First-principles data

Within DD-RSH-CAM, zinc-site phosphorus in MgZn7Se8 (F-43m) (ordered alloy, 24g site, 4 Se neighbours at a mean 2.46 Å) is found to have a nearest-neighbor P-Se distance (charge state +3) of 2.24 Å, a displacement of P from the lattice site in charge state +3 of 0.02 Å, a nearest-neighbor P-Se distance (charge state +2) of 2.32 Å, a displacement of P from the lattice site in charge state +2 of 0.02 Å, a nearest-neighbor P-Se distance (charge state +1) of 2.40 Å and a displacement of P from the lattice site in charge state +1 of 0.09 Å.
Within RPBE, boron-site carbon next to a nitrogen vacancy defect in h-BN (P63/mmc) (at the measured lattice, charge 0, Cs symmetry, atom: the defect's C, with 2 N as neighbours) is found to have a highest local vibrational mode (LVM) frequency with only this atom allowed to move of 969 cm-1.
An O atom (bonded to 2 In and 1 Ga; 3.80 Å from the defect) at interstitial H (charge -1; as a hydroxyl; nearest metals Zn at 2.4 Å, Ga at 2.5 Å, Ga at 2.5 Å, Ga at 2.6 Å and Zn at 3.3 Å) in amorphous mixed oxide of indium, gallium and zinc in the atomic proportions 2:1:3 was studied in HSE06 on r2SCAN geometries (remark: such values missed their lab check; a learned potential made the glass; metals trap two of the electrons, and in HSE06 such forms are almost never as stable as charge +1; includes a lasting rearrangement of the glass), where its ¹⁷O quadrupole coupling C_Q (eQV_zz/h) equals 5.29 MHz.
the reaction Al(C2H5)2(hfac)* → Al(C2H5)(hfac)* + C2H5* on Al/Cu-terminated η2-CuAl(001) (axes b < c < a) (hfac: hexafluoroacetylacetonate) was studied in RPBE//rev-vdW-DF2 (remark: this method puts whole depositions too far uphill), where its reaction energy with each species adsorbed separately equals -0.82 eV.
the ligand redistribution RhH2Cl(g) + BH3(g) → RhH3(g) + BH2Cl(g) was studied in PBE0-D3(BJ)//ωB97X-D3(BJ) (remark: not checked against measurements), where its molar reaction enthalpy ΔrH at T = 298 K equals -67.2 kJ/mol.
Within GGA-PBEsol, the band of the antisymmetric deformation of CH3 bonded to N (4 modes per cell) at the reacting site after the step N-Hf(NH2)(NMe2)2* + NH3 → N-Hf(NH2)2(NMe2)* + HNMe2 (earlier: Hf(NMe2)4 binds at N-H and loses NMe2 as HNMe2, then NH3 replaces the grafted group's NMe2 with NH2, releasing HNMe2) on β-Si3N4(0001) surface terminated with 6.0 NH2 and 6.0 NH per nm² (cell area 1.5 nm²) (remark: not checked against measurements; another conformer than in r2SCAN+rVV10; the product may have lower forms; rough, from few k-points) is found to have an in-plane IR intensity per cell (x + y) of 18 km/mol.
Within HSE, carbon-site tellurium in B4C (Cm) (site 2a, first coordination shell 6 × B, average site–B distance 1.74 Å) (remark: a further charge may be stable) is found to have a highest thermodynamically stable charge state of 2 e and a lowest stable net charge of -2 e.
Within r2SCAN+rVV10//rev-vdW-DF2, SiHCl3* dissociation into SiHCl2* and Cl* on the Si-terminated (112) surface of tetragonal MoSi2 with 5.6 preadsorbed I atoms per nm² (surface cell area 1.24 nm²) (remark: the same calculation in rev-vdW-DF2 missed its lab check on clean surfaces' barriers; the surface itself rearranges; the barrier may be too high, as the path starts above the reactants' lowest state; the layer rearranges into a higher form than its reference, and a lower one may exist; the search may have missed a lower arrangement of the layer) is found to have an activation energy from the adsorbed reactant of 2.08 eV.
vacant O site in amorphous In–Ge oxide (In:Ge = 5:1) (mean value over the sites) was studied in HSE (remark: a learned potential made the glass; probably too shallow; leaves out levels buried in the valence band, so may be too shallow; some of its traps are shallow in r2SCAN, and may ionise in a larger cell), where its occupied defect Kohn–Sham eigenvalue relative to the CBM, charge 0 equals -1.08 eV.
Within r2SCAN+rVV10, anatase TiO2 with 1 Nd for Ti and 1 Ta for Ti in 16 formula units (lowest arrangement found, stress-free, space group P1) (remark: not checked against measurements) is found to have a maximum atomic displacement of O relative to its ideal position of 0.72 Å.
Within r2SCAN on HSE06 geometries, Mn on Ga's site next to interstitial N in wurtzite GaN (P63mc) (charge 0, spin 5/2, about C1 symmetry, nucleus: Ga with 4 N at 1.91 to 1.96 Å, 3.38 Å from the atom with the most spin) (remark: a state with opposed spins is lower; not HSE06's ground state) is found to have a ⁶⁹Ga quadrupole coupling constant of 32.2 MHz and a Voronoi spin population of the atom of 0.039 electrons.
Within GGA-PBEsol, HfO2 (polar orthorhombic Pca2₁) doped with Ba on 6.25% of the cation sublattice and charge-balanced by vacancies on 3.12% of O sites (single-domain (001) epitaxial film at -2% in-plane biaxial strain, single Hf30Ba2O62 SQS, 1 ∥ long axis, 3 ∥ polarization defined relative to the fluorite phase) (remark: not checked against measurements) is found to have an elastic constant C44 of 89 GPa, an elastic constant C55 of 87 GPa and an elastic constant C66 of 120 GPa.